We ran AM05 on scandium-site zinc in AlB2-type scandium diboride (1/8 substitution) and found that its electronic density of states near the Fermi level (within about 0.4 eV) is 0.268 states/eV per atom.
We ran r2SCAN on tantalum-site yttrium in L12 Co3Ta (1/8 substitution) and found that its electronic density of states near the Fermi level (within about 0.4 eV) is 0.897 states/eV per atom.
When a neutral nickel-on-cobalt antisite defect (6-fold site) in orthorhombic nickel cobaltite [Imma, orthorhombic] (calculated in a cell of 28 atoms) is calculated with PBEsol (remark: doubtful), the electronic density of states near the Fermi level (within about 0.4 eV) is 0.473 states/eV per atom, the near-EF spin polarization is -68.24 %, the total magnetic moment per cell is 7 μ_B and the largest local magnetic moment (spin contribution) is 2.227 μ_B.
When a neutral Sn vacancy (site 5 of 5) in Sn5Ge4Si [Cm] (30-atom cell) is calculated with LDA, the electronic density of states near the Fermi level (within about 0.4 eV) is 0.278 states/eV per atom.
When a neutral gallium vacancy defect (12-fold site) in triclinic Ga11PdCa [P-1, triclinic] (calculated in a cell of 26 atoms) is calculated with PBEsol, the electronic density of states near the Fermi level (within about 0.4 eV) is 0.362 states/eV per atom.
We ran PBEsol on a neutral nickel-on-gallium antisite defect in cubic GaNiRuMn [F-43m, cubic] (calculated in a cell of 32 atoms) (remark: doubtful: the cells may be in different spin or electronic states, so their differences needn't come from the stated change) and found that its electronic density of states near the Fermi level (within about 0.4 eV) is 0.846 states/eV per atom, its near-EF spin polarization is 49.34 % and its total magnetic moment per cell is 29.34 μ_B.
When iron-site manganese (next to 4 Fe and 4 Si) in gupeiite (triiron silicide) (Mn doping level: 16.7%) is calculated with PBEsol, the electronic density of states near the Fermi level (within about 0.4 eV) is 0.927 states/eV per atom, the near-EF spin polarization is 33.63 %, the total magnetic moment per cell is 7.024 μ_B and the largest local magnetic moment (spin contribution) is 2.360 μ_B.
We ran r2SCAN+rVV10 on orthorhombic ZrCuAu2Te4 [Fmm2, orthorhombic] and found that its electronic density of states near the Fermi level (within about 0.4 eV) is 0.580 states/eV per atom.
We ran PBEsol on bismuth-site arsenic in hexagonal BiSnTi4N2 [P-6m2, hexagonal] (1/4 substitution) and found that its electronic density of states near the Fermi level (within about 0.4 eV) is 0.575 states/eV per atom.
When calcium-site yttrium in orthorhombic dicalcium cuprate [Immm, orthorhombic] (1/10 substitution) is calculated with PBEsol, the electronic density of states near the Fermi level (within about 0.4 eV) is 0.174 states/eV per atom.
We ran MS0 on iron-site platinum in cubic Fe4ZnMnO8 [F-43m, cubic] (1/8 substitution) (remark: doubtful: the average over energy may be far from the value at the Fermi level itself, and can even change the other way) and found that its electronic density of states near the Fermi level (within about 0.4 eV) is 0.253 states/eV per atom and its near-EF spin polarization is -39.85 %.
We ran PBEsol on V substituting for Pb (site 1 of 2) in NaIrPb2O6 [R3] (1 in 6) and found that its electronic density of states near the Fermi level (within about 0.4 eV) is 0.428 states/eV per atom.